First-principles data

* ordered Zr₀.₅Hf₀.₅N (R3̄m, #166): DFT-PBEsol atomic volume 11.6 Å³ per atom
* NiHfGe (F4̄3m, #216), biaxially strained by +1% in the (001) plane: DFT-PBE atomic volume 17.0 Å³ per atom
* In₄FeMnO₈ (F4̄3m, #216): MACE-MPA-0 (machine-learned potential) (remark: not the ground state) atomic volume 13.7 Å³ per atom
* strontium aluminum niobate (P4/mmm, #123): DFT-PBE theoretical Eg 0.52 eV
* BaCaSb4O12 (P-31m): MACE-MPA-0+D3(BJ) (machine-learned potential) bulk elastic modulus 97 GPa
* Pb2SbTaO6 (Pmm2): DFT-PBE electron effective mass 0.49 mₑ
* ordered Al₀.₅Ga₀.₅As₀.₅P₀.₅ (Pmm2, #25), biaxially strained by -1.2% in the (010) plane: DFT-r2SCAN distance from As to its farthest first-shell neighbor 2.432 angstrom, strain perpendicular to the (010) plane 0.690 %
* ordered InCl₀.₅I₀.₅ (Amm2, #38), ε = +1.5% along [010], all other strain components zero: DFT (LDA) electron effective mass 0.26 mₑ